Compound; Space group; System; Method; Ionization energy [eV]
MgV2O6; C2/m; (110) surface, 13.0 Å film; DFT-PBEsol; 7.5
Al2GaAs3; Imm2; (010) surface, 6.1 Å film; SCAN; 5.4
diarsenic triselenide (As2Se3); -; two-dimensional structure; DFT-r2SCAN; 5.2
Bi4PO4Cl(010) surface; C2/m, No. 12; 3.8 Å thin film; DFT-PBEsol; 4.4